Task: estimate the WC result for LiSc2BiO6 [#146].
Answer: volume 12.2 Å³ per atom

Task: estimate the HSE06 result for Li2MgBr2Cl2 [#65].
Answer: volume 21.6 Å³ per atom

Q: What does PET-OMat-S (machine-learned potential) give for MoCoRh5Ga [#47]?
A: The volume is 13.8 Å³ per atom.

Task: estimate the MACE-MPA-0 (machine-learned potential) result for VCu2 [#63].
Answer: volume 12.5 Å³ per atom